formula  case  method  remark  net Mo deposition per ALD cycle at 400 °C [atoms/nm²]
thermal ALD of Mo on Mo(110) from MoI4, then O2, then H2  doses: 10 Pa for 2 s then 100 Pa for 10 s then 100 Pa for 10 s, with 5 s purges  a mean-field microkinetic model on RPBE//rev-vdW-DF2 (worse than guessing on published processes)  this model missed its lab check; saturation is unsure, as dense layers rebuild the surface; no growth of Mo; that may be false, as this functional puts deposition too far uphill  0.00